First-principles data

Calculations on P substituting for As in Sc10Sb3As3 (space group P-62m) (1 in 6) with DFT (r2SCAN) yield a DOS within ~0.4 eV of EF of 0.743 states/eV per atom.
Calculations on CrMoPt2Ni12 (space group Cmmm) with DFT (r2SCAN) yield a DOS within ~0.4 eV of EF of 1.189 states/eV per atom, a spin polarization near EF of -31.39 %, a maximum local spin moment of 2.890 Bohr magnetons and an energy relative to the composition-weighted average of CrPtNi₆ and MoPtNi₆ in their Fmmm forms of 7.025 meV per atom.
With DFT (PBEsol), we obtain for a neutral scandium-site vacancy (next to 3 Si and 3 Te) in Sc₈Si₃Te₄Se (space group R3̄m) (32 atoms/cell) a DOS within ~0.4 eV of EF of 0.375 states/eV per atom.
With WC, we obtain for neutral rhodium on the yttrium site in Y₂RhGa₆ (space group P3̄) (27 atoms/cell) a DOS within ~0.4 eV of EF of 0.477 states/eV per atom.
Calculations on BaZn₂ (space group Imma) with MS-B86bl yield a DOS within ~0.4 eV of EF of 0.652 states/eV per atom.
With rev-vdW-DF2, we obtain for a silicon atom occupying an aluminum lattice site in Cu2Sb-type MnAlGe (sublattice concentration 1/8) a DOS within ~0.4 eV of EF of 0.620 states/eV per atom, a spin polarization near EF of -25.24 %, a net spin magnetisation per cell of 15.82 Bohr magnetons and a maximum local spin moment of 2.070 Bohr magnetons.
Calculations on an antimony atom occupying a chromium lattice site (8-fold site) in Mo₄Cr₃ (space group I4/mmm) (sublattice concentration 1/15) with HSE12s yield a DOS within ~0.4 eV of EF of 0.496 states/eV per atom.
Calculations on BaPdSiGe₂ (space group Fmm2) with DFT (r2SCAN) yield a DOS within ~0.4 eV of EF of 0.358 states/eV per atom.
With DFT (PBEsol), we obtain for a boron atom occupying a carbon lattice site (next to 2 Ta and 4 Ti) in Ti₅Ta₃C₄ (space group Cm) (sublattice concentration 1/8) a DOS within ~0.4 eV of EF of 0.606 states/eV per atom.
With DFT (PBEsol), we obtain for a zirconium atom occupying a nickel lattice site in Ni₃In (space group Pm3̄m) (sublattice concentration 1/24) a DOS within ~0.4 eV of EF of 1.130 states/eV per atom, a net spin magnetisation per cell of 0.000 Bohr magnetons and a maximum local spin moment of 0.000 Bohr magnetons.
With vdW-DF-C09, we obtain for a potassium atom occupying a strontium lattice site in ordered SrPt₂Ga₀.₅Al₁.₅ (space group C222) (sublattice concentration 1/6) a DOS within ~0.4 eV of EF of 0.448 states/eV per atom.
With hybrid DFT (HSE06), we obtain for a rhenium atom occupying a copper lattice site in Pt₇Cu (space group Fm3̄m) (sublattice concentration 1/4) (remark: doubtful) a DOS within ~0.4 eV of EF of 0.863 states/eV per atom.
Calculations on a boron atom occupying a nitrogen lattice site (next to 3 Mo and 3 Ru) in TiMo₂RuN₄ (space group P3̄m1) (sublattice concentration 1/16) with DFT (r2SCAN) yield a DOS within ~0.4 eV of EF of 0.547 states/eV per atom.
With hybrid DFT (HSE06), we obtain for Ta₃Nb₂CrC₆ (space group P3m1) a DOS within ~0.4 eV of EF of 0.245 states/eV per atom, a spin polarization near EF of -9.77 % and a maximum local spin moment of 2.503 Bohr magnetons.
Calculations on Hf3N (space group P6322) with rMS-RPBEl yield a DOS within ~0.4 eV of EF of 0.513 states/eV per atom.
With r2SCAN+rVV10, we obtain for HfNb₂VO₈ (space group Cmmm) a DOS within ~0.4 eV of EF of 0.180 states/eV per atom, a spin polarization near EF of 88.83 % and a maximum local spin moment of 1.667 Bohr magnetons.
With DFT (r2SCAN), we obtain for Ag₃Al₅ (space group P4̄m2) a DOS within ~0.4 eV of EF of 0.351 states/eV per atom.
Calculations on neutral zirconium on the niobium site in Zr₂Nb (space group P4/nmm) (24 atoms/cell) with DFT (r2SCAN) yield a DOS within ~0.4 eV of EF of 1.394 states/eV per atom.
Calculations on an arsenic atom occupying a germanium lattice site (site 1 of 2) in Fe₂AlGe (space group Pm3̄m) (sublattice concentration 1/8) with DFT (PBEsol) yield a DOS within ~0.4 eV of EF of 0.861 states/eV per atom.
Calculations on CuAl2-type FeGe₂ with OFR2 yield a DOS within ~0.4 eV of EF of 0.455 states/eV per atom, a spin polarization near EF of -7.47 % and a maximum local spin moment of 1.529 Bohr magnetons. Measurements on it find an ordered moment of 1 μB (for Fe, 4.2 K, approximate).
Calculations on a neutral silicon-site vacancy in Sc₃NiGa₃Si₂ (space group P31m) (27 atoms/cell) with DFT (r2SCAN) yield a DOS within ~0.4 eV of EF of 0.410 states/eV per atom.
Calculations on Cd substituting for Al in Ti3AlC (space group R-3m) (1 in 7) with hybrid DFT (HSE06) yield a DOS within ~0.4 eV of EF of 0.434 states/eV per atom.
Calculations on Nb9Ni2Pt16 (space group Immm) (close pair) with DFT (r2SCAN) yield a DOS within ~0.4 eV of EF of 0.560 states/eV per atom and a pair interaction energy E_int (negative values indicate attraction) of 0.120 eV.
Calculations on a neutral zirconium-site vacancy (site 3 of 3) in ordered Hf₀.₂₅Zr₀.₇₅Sb₀.₅As₀.₅ (space group P3m1) (32 atoms/cell) with DFT (r2SCAN) yield a DOS within ~0.4 eV of EF of 0.417 states/eV per atom.
Calculations on a neutral O vacancy (3-fold site) in YWO4 (space group C2/c) (24-atom cell) with hybrid DFT (HSE06) (remark: doubtful: the average over energy may be far from the value at the Fermi level itself, and can even change the other way) yield a DOS within ~0.4 eV of EF of 0.103 states/eV per atom.
Calculations on ZrNbNi₂Si₄ (space group P4mm) with DFT (PBEsol) yield a DOS within ~0.4 eV of EF of 0.588 states/eV per atom.
Calculations on ordered InAl₀.₅Ga₁.₅NAs₂ (space group P1) with DFT (PBEsol) yield a DOS within ~0.4 eV of EF of 0.092 states/eV per atom and an energy relative to the composition-weighted average of InAl₂NAs₂ and InGa₂NAs₂ in their Cm forms of 8.892 meV per atom.
With hybrid DFT (HSE06), we obtain for Ta substituting for Zr in Zr3Zn3N (space group Fd-3m) (1 in 12) a DOS within ~0.4 eV of EF of 0.504 states/eV per atom.
With hybrid DFT (HSE06), we obtain for beta-W a DOS within ~0.4 eV of EF of 0.289 states/eV per atom.
With r2SCAN+D3(BJ)-ATM, we obtain for TaRe₃S₄Te₄ (space group R3m) a DOS within ~0.4 eV of EF of 0.395 states/eV per atom.
With DFT (PBEsol), we obtain for a neutral interstitial oxygen atom in Sc₂Pt₃Al (space group R3̄m) (24 atoms/cell) a DOS within ~0.4 eV of EF of 0.489 states/eV per atom.
With SOGGA, we obtain for InPd₂SbBi (space group C2/m) a DOS within ~0.4 eV of EF of 0.351 states/eV per atom.